[r2SCAN+rVV10 with PBEsol's Born charges and ε∞] Dy-doped, O-deficient anatase TiO2 (2 Dy_Ti + 1 V_O in 12 f.u.), lowest-energy arrangement identified, zero stress, space group P1, ideal anatase setting with a ≤ b, monodomain, clamped (constant-strain) response at 0 K (remark: this method missed its lab check; the anatase cell is partly reconstructed): lowest principal static permittivity = 24.6, middle principal static permittivity = 27.4, highest principal static permittivity = 37.9